gallium vacancy near the heterointerface of pseudomorphic Al0.25Ga0.75N grown on GaN(0001), 1.6-Å depth in GaN relative to interface 2, (000-1) (N-polar) GaN face adjoining Al0.25Ga0.75N, bonded to 4 N atoms by r²SCAN (remark: one site in one model; the defect moves or rebonds away from this site; the same calculation in HSE06 missed its lab check) -> effective U for charge state +3 0.89 eV
rutile titanium(IV) oxide (P42/mnm, tetragonal), hydrogen at an interstitial site complexed with titanium-site gallium, -1 charge state, S = 1/2, symmetry close to C1 by DD-PBE0 on HSE06 geometries -> total gallium spin population 0.00 electrons, total hydrogen spin population 0.00 electrons, total oxygen spin population 0.04 electrons, total titanium spin population 0.96 electrons